Simulation summary

NbTi4N5 (R-3m, #166), +1.6% [0001] uniaxial strain, lateral dimensions fixed / WC / computed E_gap: 0.00 eV
SnSiC2 (R3m), +2.4% biaxial strain in the (0001) plane / RPBE+D3 / E_strain: 17.03 meV per atom / direction-averaged in-plane stress σ_ip (positive for tension): 8.250 GPa